Calculations on the reaction Si-H* + Ru(dmbd)(CO)3 → Si-Ru(CO)3(dmbd·H)* (Ru(dmbd)(CO)3 = tricarbonyl(2,3-dimethylbutadiene)ruthenium) on β-Si3N4(0001) surface terminated with 6.0 Si-H and 6.0 NH groups per nm² (1.50 nm² surface unit cell) with r2SCAN+rVV10 yield a r(H–C) for the bond formed, product structure of 1.13 Å and a r(Ru–Si) for the bond formed, product structure of 2.60 Å.